Calculated properties

We ran HISS + transition-state theory with r2SCAN prefactors on missing oxygen atom in amorphous In-Ga oxide with an In-to-Ga atomic ratio of 1:5 (mean of the values at the individual sites) (remark: a learned potential made the glass; not checked against measurements) and found that its log10 of the vacancy hop rate (s⁻¹), lowest-barrier hop, charge state +2, 100 °C is 2.3, its log10 of the vacancy hop rate (s⁻¹), lowest-barrier hop, charge state +2, 250 °C is 5.4 and its log10 of the vacancy hop rate (s⁻¹), lowest-barrier hop, charge state +2, 400 °C is 7.1.